DFT results

| crystal | symmetry | system | method | remark | result |
|---|---|---|---|---|---|
| TaNb3Sb4 | No. 25 | - | PBE | - | density 9.171 g/cm³; mean distance to the nearest neighbour 2.805 Å; lattice constant a 3.730 Å; lattice constant b 3.744 Å; lattice constant c 12.28 Å; mean distance from the Sb site to its 6 nearest neighbours 2.813 Å |
| K2PtSeS | No. 47 | (001) in-plane biaxial strain of -2.4% | PBE | without LO-TO splitting | top optical phonon 334 cm-1 |
| CoNiO2 | P2/m | +2.4% biaxial strain in the (100) plane | r2SCAN | - | largest spin moment on one atom 2.597 μB |
| Al3P2As | No. 156 | - | GFN1-xTB (tight binding) | - | shear modulus (Hill average) 34.53 GPa; Young's modulus (Hill average) 88.83 GPa; elastic constant C11 123.6 GPa; elastic constant C12 46.44 GPa; elastic constant C13 38.01 GPa; elastic constant C33 131.4 GPa |
| Sn4AsF4Cl | No. 8 | +3% equibiaxial strain in (010), other strain components zero | vdW-DF2 | - | energy relative to the unstrained cell 5.790 meV/atom; mean in-plane stress, positive in tension 1.135 GPa |
| Ir2NiSi6 | No. 71 | - | r2SCAN | doubtful: it includes the strain energy of another functional's geometry | energy of formation -0.49 eV/atom |
| SbAlSe2Te | No. 160 | - | LDA | doubtful: it includes the strain energy of another functional's geometry | energy of formation -0.38 eV/atom |
| TmCr4Zn8 | No. 139 | - | PBE | - | lattice constant a 9.230 Å; lattice constant c 4.680 Å |
| cubic caesium hexafluoroaluminate | No. 225 | +0.5% strain applied along the [110] axis | PET-MAD-S 1.6 (machine-learned potential) | - | energy relative to the unstrained cell 0.035 meV/atom; uniaxial stress, positive in tension 0.128 GPa |
| YHf2Zr | No. 25 | uniaxially strained by +3.6% along [001], zero transverse strain | PET-MAD-S 1.6 (machine-learned potential) | without LO-TO splitting | top optical phonon 165 cm-1 |
| GeSi2N4 | No. 11 | under +3% shear between [010] and [100] | PBE | - | mean distance to the nearest neighbour 1.756 Å; shortest distance from Ge to its first shell of neighbours 1.829 Å; longest distance from Ge to its first shell of neighbours 1.865 Å |
| Hg | P6/mmm | - | SCAN | - | density of states within about 0.2 eV of the Fermi level 0.140 states/eV per atom |
| Al3As2Sb | No. 119 | +2% equibiaxial strain in (001), other strain components zero | PBE | doubtful | static permittivity 13.1 |
| SmLaRh2Cu2 | No. 44 | - | PBE+U | - | net moment 1.02 μB/atom |
| Si2GeC | No. 186 | (0001) in-plane biaxial strain of +3% | LDA | - | calculated band gap 0.00 eV |
| AgLiO | No. 194 | - | HSEsol | - | calculated band gap 0.00 eV |
| Hf3N2 | No. 160 | (10-10) in-plane biaxial strain of +0.8% | CHGNet 0.3.0 (machine-learned potential) | - | energy relative to the unstrained cell 1.151 meV/atom; mean in-plane stress, positive in tension 1.671 GPa |
| InAl2Sb3 | No. 156 | +1.5% strain applied along the [1-100] axis | PBE | without LO-TO splitting | top optical phonon 307 cm-1 |
| GeSiS4 | No. 82 | - | PBEsol | - | elastic constant C33 44.20 GPa; elastic constant C44 28.74 GPa; Poisson's ratio (Hill average) 0.219; longitudinal speed of sound in a polycrystal 4.062 km/s; transverse speed of sound in a polycrystal 2.438 km/s; elastic Debye temperature 284.3 K |
| Au10InBi | No. 5 | (100) in-plane biaxial strain of -1% | PBEsol | - | density of states within about 0.4 eV of the Fermi level 0.289 states/eV per atom; energy relative to the unstrained cell 1.905 meV/atom; mean in-plane stress, positive in tension -1.648 GPa |
| Li2TaNbO6 | No. 83 | P = 10 GPa | HSE06@PBE | - | calculated smallest direct gap 4.130 eV |
| GaGe2SbTe5 | No. 156 | - | rev-vdW-DF2 | - | energy of formation -0.12 eV/atom |
| BaAl2TiO6 | R32 | - | RPBE | doubtful: it includes the strain energy of another functional's geometry | energy of formation -2.66 eV/atom |
| CdI2-type hafnium(IV) selenide | - | (0001) in-plane biaxial strain of -3% | optB86b-vdW | - | lowest optical phonon at the zone centre (negative if imaginary) 100.6 cm⁻¹ |